amorphous phase of InGaZnO₄ (3 K/ps quench), Zn atom (bonded to 4 O at 1.95 to 2.06 Å), defect-free, melt-quenched sample 5 by HSE06 on r2SCAN geometries (remark: such values missed their lab check; a learned potential made the glass; the sign means little, as η is near 1) → quadrupole coupling C_Q of ⁶⁷Zn 13.7 MHz